Calculated properties

reaction SiHCl3* → SiHCl2* + Cl* on Ni-terminated δ-Ni2Si(100) (b < a < c) with 22.9 Ni per nm² preadsorbed, periodic surface cell of 1.05 square nanometres
functional: rev-vdW-DF2
remark: this method missed its lab check on clean surfaces' barriers; the saddle is mainly another motion than the bond's breaking; it binds differently on the clean surface
transition-state energy relative to that on the clean surface, both referenced to the gas phase: 0.54 eV

layered hexagonal (held flat) GaN with Sr on 12.5% of the cation sites and Sn on 12.5% of the cation sites, stress-free, one quasi-random Ga36Sr6Sn6N48 cell
functional: HSE06 on r2SCAN+rVV10 geometries
remark: not checked against measurements
valence band top measured from that of the wurtzite phase, using anion alignment: -0.20 eV
conduction-band offset relative to the wurtzite phase, aligned at the anions: 0.01 eV

gaseous W(CO)4(CNMe), name: tetracarbonyl(methyl isocyanide)tungsten
functional: binary-encounter-Bethe (BEB) theory on G0W0 levels//ωB97X-D3(BJ)
remark: not checked against measurements
σ_ion (total, electron impact, 8 eV): 0.401 Å²
σ_ion (total, electron impact, 10 eV): 1.76 Å²
σ_ion (total, electron impact, 12 eV): 2.96 Å²
σ_ion (total, electron impact, 15 eV): 4.91 Å²
σ_ion (total, electron impact, 20 eV): 10.0 Å²
σ_ion (total, electron impact, 30 eV): 17.8 Å²

monoclinic hafnium oxide (P2_1/c), Al_Hf-Ti_Hf, charge 0, spin 1/2, about C1 symmetry, nucleus: Hf with 7 O at 2.02 to 2.26 Å, 2.26 Å from the atom with the most spin
functional: PBEsol on HSE06 geometries
remark: a lower, rearranged state exists; the isotropic part lacks core polarization
isotropic component of the ¹⁷⁷Hf hyperfine tensor: -13.6 MHz
¹⁷⁷Hf anisotropic hyperfine parameter b (A∥ = a + 2b): -0.54 MHz

gas-phase dissociation Si(GeH3)(NMe2)3 → Si(GeH3)(NMe2)2 + NMe2
functional: PBE0-D3(BJ)//ωB97X-D3(BJ)
remark: not checked against measurements
bond cleavage energy at 0 K: 3.76 eV

atomic H adsorbed on Si-terminated MnP-type RhSi(011) (axes b < a < c) precovered with 4.4 CH2CHCH2 per nm², periodic surface cell of 1.58 square nanometres
functional: r2SCAN+rVV10//rev-vdW-DF2
remark: the same calculation in rev-vdW-DF2 missed its lab check on clean surfaces
H2(g)-referenced formation energy: -0.52 eV
weakening of adsorption relative to the clean surface (positive if weaker): -0.15 eV

the reaction MoO2(acac)2* → MoO2(CH3C(O)CC(CH3)O)(acac)* + H* on Mo(110) precovered with 24.0 B per nm², 1.75 nm² cell, acac: acetylacetonate
functional: RPBE//rev-vdW-DF2
remark: the barrier may be too high, as the path starts above the reactants' lowest state; the search may have missed a lower arrangement of the layer; it binds differently on the clean surface
transition-state energy relative to that on the clean surface, both referenced to the gas phase: 2.85 eV

gallium nitride (P6_3mc), cleavage fracture on a (10-10) plane decorated with Y_Ga substitutional defects, wurtzite-type, 1 Y per 4 planar primitive cells (1.51 at./nm²), electrically neutral cell, fracture through the 1.84 Å gap between atomic planes, Ga and N in the outermost layer of each face
functional: PBEsol on rescaled r2SCAN geometries
remark: not checked against measurements
change in relaxed work of separation per Y atom (bulk-to-surface segregation energy, negative if embrittling): -1.30 eV
relative change in relaxed cleavage energy compared with the pristine crystal: -8.9 %
energy per unit cross-sectional area to cleave into two relaxed surfaces: 3.23 J m⁻²

gallium arsenide, Cu_Ga-Se_As, lowest formation energy configuration for each q
functional: DD-r2SCAN
relaxation volume ΔV_rel of the 0 charge state: -3.0 Å³
biaxial strain coefficient of the defect formation energy ((001) plane, tensile positive), lowest value over all orientations, charge state 0: -17 meV/%
largest (most positive or least negative) strain derivative of the formation energy among defect orientations, (001) biaxial tension, q = 0: 33 meV/%
dE_f/dε for uniaxial stress ∥ [110] (ε > 0 in tension, q = 0, min. over orientations): -20 meV/%
highest slope of formation energy vs. tensile strain among defect orientations, uniaxial stress along [110], charge 0: 36 meV/%

HfO2 in the polar orthorhombic Pca2_1 structure with Al replacing 6.25% and Gd replacing 6.25% of the cations, charge-balanced by vacancies on 3.12% of the O sites, zero stress, one Hf28Al2Gd2O62 special quasirandom structure (SQS)
functional: r2SCAN+rVV10
remark: not checked against measurements; the polar phase is strongly distorted; uncertain, as one strain is very soft
BH: 182 GPa
VRH shear modulus: 60 GPa

rhodium (Fm-3m), foreign Ru atom on the (111) crystal face, unreconstructed stepped (332) surface with 12.3 Å wide terraces separated by close-packed, {111}-microfaceted B steps, one Ru every 8.0 Å along the step direction
functional: PBEsol
remark: the same calculation in r2SCAN+rVV10 missed its lab check
step binding energy (most stable step site vs. most stable terrace site, positive if the step is favored): 0.24 eV
step energy change Δβ per unit length (Ru moved from terrace to step): -30 meV/Å
log10 of the step-to-terrace site occupancy ratio (most stable site of each, dilute Boltzmann estimate at 25 °C): 4.1
log10 of the step-to-terrace site occupancy ratio (most stable site of each, dilute Boltzmann estimate at 200 °C): 2.6
log10 of the step-to-terrace site occupancy ratio (most stable site of each, dilute Boltzmann estimate at 400 °C): 1.8

layered hexagonal (held flat) AlN with Sb on 4.17% of the cation sites, stress-free, one quasi-random Al46Sb2N48 cell
functional: r2SCAN+rVV10
effective coordination number of aluminum: 4.6
average bond distance of Al to its bonded neighbors: 1.951 angstrom
effective coordination number of antimony: 4.9
average bond distance of Sb to its bonded neighbors: 2.198 angstrom
effective coordination number of nitrogen: 4.5
average bond distance of N to its bonded neighbors: 1.955 angstrom

w-GaN:Dy with Dy at 4.17% of cation sites, zero stress, one Ga46Dy2N48 SQS supercell, coherent switching path through the planar layered-hexagonal structure
functional: PBEsol
remark: the same calculation in r2SCAN+rVV10 missed its lab check; real films switch at far lower fields
intrinsic coercive field from the maximum slope of the switching path, forward: 37.4 MV/cm
intrinsic switching field from the maximum slope of the energy path, backward: 37.5 MV/cm

reaction Si2H6* → SiH3SiH2* + H* on Si-terminated TaSi2(10-12) precovered with 7.9 CH3 per nm², periodic surface cell of 1.53 square nanometres
functional: optB88-vdW//rev-vdW-DF2
remark: the same calculation in rev-vdW-DF2 missed its lab check on clean surfaces' barriers; the surface itself rearranges; an adsorbed state may be short-lived; it may split as it lands; the layer has a lower arrangement that the search missed; the layer rearranges into a higher form than its reference, and a lower one may exist; the barrier may be too low, as DFT didn't follow the whole path
ETS − EIS, with the adsorbed reactant as initial state: 0.49 eV

interstitial oxygen near the interface of SiO2 with Si0.75Ge0.25(001) pseudomorphically strained to Si, 1.7 Å into Si0.75Ge0.25 from interface 1, Si coordination 3 (charge +2) and 2 (charge 0)
functional: HSE06
remark: one site in one model; a metastable level; its rebonding leaves an atom further out short of a bond; this method missed its lab check
(+2/+1) charge transition level above the VBM of Si0.75Ge0.25: 0.16 eV
EC − Et (+2/+1, Si0.75Ge0.25): 0.75 eV
thermodynamic transition level ε(+2/+1) relative to the valence band maximum of amorphous SiO2: 3.90 eV
trap depth below the conduction band of amorphous SiO2, +2/+1 transition: 3.57 eV

single layer of SnS-type SiSe, energy-minimized from a polar starting model
functional: HSE06 on r2SCAN+rVV10 geometries
remark: not checked against measurements; another form is lower than the polar one
calculated energy band gap: 1.92 eV

a-HfO2/a-InGaZn4O7 stack, Hf atom (bonded to 6 O at 1.98 to 2.15 Å; 2.5 Å from the defect's centre; 1.2 Å into the amorphous HfO2 from the interface) at an O vacancy with added H (charge +3; 1.0 Å into the amorphous HfO2 from the interface) in a stack
functional: r2SCAN ΔSCF on HSE06 geometries
remark: atoms' shifts narrowly missed their lab check; one small model of the interface; includes a wider rearrangement of the stack; atoms move off their sites; the passivant doesn't stay bonded at the defect; the frozen core made Hf's shifts 21% too large in test molecules
core-level shift (CLS) of Hf 4f from its mean binding energy inside the pristine (defect-free) amorphous HfO2: 0.19 eV

3C-silicon carbide, C_Si-P_Si, 3C polytype, charge +1, Cs symmetry, local vibrational mode: the 4th highest of 6, mostly of atoms other than the defect's C and P, in a phonon gap
functional: r2SCAN
mode KE fraction on one C at 1.81 Å from defect P (lower of 2 values): 0.02

amorphous In-Ga-Zn oxide (In:Ga:Zn = 2:3:1), O atom (bonded to 3 Ga; 2.68 Å from the defect) at an O vacancy with one H 2.9 Å away (charge -1; as H on metal; the missing O was bonded to 2 In and 2 Ga; the metals nearest to the vacant site are Zn at 0.9 Å, In at 2.2 Å, In at 2.4 Å, Ga at 2.6 Å and Zn at 3.4 Å)
functional: HSE06 on r2SCAN geometries
remark: such values missed their lab check; a learned potential made the glass; metals trap two of the electrons, and in HSE06 such forms are almost never as stable as charge +1; the sign means little, as η is near 1
¹⁷O C_Q: 4.57 MHz

fluorinated α-Al2O3(0001), 15.3 F nm⁻² in bridging sites, recoil ejection of F from the surface, F recoil of 9.549 eV, one trajectory, polar 25° from the outward normal, azimuth random among open directions, F outermost with 2 bonds to surface Al atoms, 1.37 nm² cell, 0 K
functional: r2SCAN molecular dynamics
displacement of F along the outward surface normal after 6.6 fs: 0.57 angstrom
displacement of F along the outward surface normal after 13.12 fs: 1.06 angstrom
displacement of F along the outward surface normal after 20.9 fs: 1.55 angstrom
displacement of F along the outward surface normal after 30.24 fs: 2.04 angstrom
displacement of F along the outward surface normal after 41.29 fs: 2.54 angstrom
displacement of F along the outward surface normal after 53.9 fs: 3.04 angstrom

amorphous In-Ga-Zn-O (In:Ga:Zn = 3:1:2), O atom (of a hydroxyl; neighbours In at 2.08 Å (which has 6 O), In at 2.13 Å (6 O), Zn at 2.15 Å (5 O); H at 1.005 Å; 1.01 Å from the defect) at interstitial H (charge +1; as a hydroxyl; nearest metals In at 2.5 Å, Ga at 2.5 Å, In at 2.6 Å, In at 2.7 Å and Zn at 2.8 Å)
functional: r2SCAN with half a core hole
remark: such values missed their lab check; a learned potential made the glass
oxygen K-edge absorption threshold shift ΔE relative to the same atom in the absence of the defect: 2.03 eV
defect-induced shift of the same atom's O K-edge absorption centroid: 1.60 eV

I_S-doped wurtzite CdS (P63mc, 2.78% of S sites, 5.5×10²⁰ cm⁻³), periodic doping, neutral charge state, lattice vectors held at pristine r2SCAN+rVV10 values, SOC off
functional: HSE06 on r2SCAN geometries
remark: this method missed its lab check
calculated Δ(EC − EV) of the pristine host with the same density n of jellium-compensated electrons: -0.070 eV
absorption-edge upshift ΔE (undoped host + jellium, same electron concentration n): 1.053 eV
optical mass of the pristine host at the same free-electron density with compensating jellium: 0.354 mₑ
Drude plasma frequency of the pristine host with the same electron concentration and a uniform compensating background: 1.47 eV

reaction Al(N(CH3)2)(hfac)* → Al(N(CH3)2)* + hfac* on Al/Cu-terminated η2-CuAl(001) (axes b < c < a), hfac: hexafluoroacetylacetonate
functional: optB88-vdW//rev-vdW-DF2
remark: this method puts whole depositions too far uphill
reaction energy for separately adsorbed reactants and products: 0.75 eV

amorphous silicon nitride with excess silicon and 13 at.% incorporated H (SiN:H, simulated as Si52N56H16), one NH3 molecule, guest in the most stable position of one cell, its centre 1.14 Å from the nearest atom of the empty glass, nearest guest–host pair H–N at 1.72 Å
functional: rev-vdW-DF2 on r2SCAN+rVV10 geometries
remark: not checked against measurements; the glass is a bond-switching model; bonds of the glass change; for the intact gas, which may also react with the glass
E_sol (vs. free gas, < 0 if bound): 1.87 eV

tungsten mononitride (Pm-3m), V impurity, chemical-potential range limited by precipitation of the pure elements or by vacancies forming spontaneously, without other compounds as competing phases
functional: PBEsol on r2SCAN geometries
remark: not checked against measurements; this route is in doubt
activation energy for interstitial diffusion at equilibrium under W-rich conditions, referenced to the most stable site: 6.69 eV
activation energy for interstitial diffusion at equilibrium under N-rich conditions, referenced to the most stable site: 6.69 eV

palladium silicide (P-62m), Sb diffusion by exchange with a vacancy, occupying the Pd lattice site, associated with a missing Pd atom
functional: PBEsol on r2SCAN geometries
remark: the same calculation in r2SCAN missed its lab check; the whole cell distorts, so it may depend on the cell's size; an upper bound
diffusion activation energy at constant vacancy concentration: 0.92 eV

gas-phase abstraction SiH(N(CH3)2)3 + F → SiH(N(CH2)(CH3))(N(CH3)2)2 + HF
functional: PBE0-D3(BJ)//ωB97X-D3(BJ)
298 K reaction enthalpy: -182.8 kJ/mol

tantalum diboride (P6/mmm), Re diffusing interstitially
functional: r2SCAN
local magnetic moment on Re in the most stable configuration: 0 Bohr magnetons
defect relaxation volume in the ground state: 27.7 Å³
d_min(Re-B) in the lowest-energy configuration: 1.99 angstrom

amorphous InGaZnO4 with 6.9 OH per nm², C atom (in a molecule with no bond to the surface; bonded to O and Co; one of 2 alike) of intact adsorbed CoCp(CO)2, coverage 0.86 per nm²
functional: r2SCAN on r2SCAN+rVV10 geometries
remark: one small patch, and a learned potential made the glass; the surface is metastable, as it has a lower form; less sure, as electrons probably drifted into a level that the hole pulls down
net Bader charge of the core-ionized carbon atom, core-hole charge included: 0.39 e
number of electrons gained by the adsorbate on core-hole formation from Bader analysis, which overestimates the charge transfer: 0.10

atomic F overlayer on the mixed Co–Si-terminated (110) facet of CoSi2, 4.9 × 10¹⁴ F atoms/cm²
functional: RPBE on rescaled rev-vdW-DF2 geometries
remark: the same calculation in rev-vdW-DF2 missed its lab check on pure metals
reaction energy per F atom for HF(g) → F* + ½ H2(g), negative if exothermic: -0.86 eV

alpha-quartz germanium dioxide (P3_121), Al_Ge-F_O, charge -1, spin 1/2, about C1 symmetry, nucleus: O with 2 Ge at 1.73 to 1.76 Å, 3.29 Å from the atom with the most spin
functional: DD-PBE0 on HSE06 geometries
remark: this charge is never the stable one
isotropic hyperfine interaction with the oxygen-17 nucleus: -11.8 MHz
¹⁷O dipolar hyperfine coupling T (A∥ = a_iso + 2T): -0.88 MHz
¹⁷O nuclear quadrupole coupling e²Qq/h: -7.60 MHz
Voronoi spin population of the atom: 0.014 electrons

CaF2 (Fm-3m), vacancy of Ca next to interstitial H, charge -1, C2v symmetry, local vibrational mode: the 3rd highest of 4, a bend or wag of H across its bonds to F and F
functional: r2SCAN
Δω_harm (H→D at the defect): -335.3 1/cm
harmonic isotopic frequency ratio ω_H/ωD (D substituted for the H atom of the defect): 1.389